DFT results

Formula	System	Method	Remark	Result
Ga2O3 (amorphous)	O vacancy holding one H (charge -1; with two electrons trapped on metals)	r²SCAN	not checked against measurements; a learned potential made the glass; with the core hole its sign may differ; some sites aren't minima in HSE06; some sites include a lasting rearrangement of the glass	spread (1σ) of the initial-state O 1s BE shift among 27 sites, each the average over O atoms within 4 Å of the defect, relative to the same atoms in the defect-free structure 0.12 eV
amorphous phase of In-Ga-Zn-O with 4:2:3 cation stoichiometry	O vacancy (charge +2)	r²SCAN	not checked against measurements; a learned potential made the glass; with the core hole its sign may differ; some sites aren't minima in HSE06; some sites include a lasting rearrangement of the glass	spread (1σ) of the initial-state O 1s BE shift among 24 sites, each the average over O atoms within 4 Å of the defect, relative to the same atoms in the defect-free structure 0.11 eV